Simulation summary

Q: What does band alignment (HSE06, as a correction to r2SCAN+rVV10) give for Hg2TeI3(10-2) surface (space group P21/c, No. 14)?
A: The HSE06 barrier height min(Φ_e, Φ_h) from TiO2 (rutile) is -1.52 eV, the VBO relative to rutile TiO2 (HSE06, positive for a VBM below that of the rutile) is -1.52 eV and the CBO with respect to rutile TiO2 (HSE06, lowest-energy surface) is 0.68 eV.

Q: What does band alignment (HSE06, as a correction to r2SCAN+rVV10) give for MgZn2Te3(010) surface (space group Cc, No. 9)?
A: The HSE06 barrier height min(Φ_e, Φ_h) from TiO2 (rutile) is -2.48 eV, the VBO relative to rutile TiO2 (HSE06, positive for a VBM below that of the rutile) is -2.48 eV and the CBO with respect to rutile TiO2 (HSE06, lowest-energy surface) is 1.83 eV.